DFT results

HSE06 predicts that monoclinic LiSc2OsO6 (space group P21/c) (+0.5% biaxial strain in the (001) plane) has a calculated energy gap of 1.94 eV.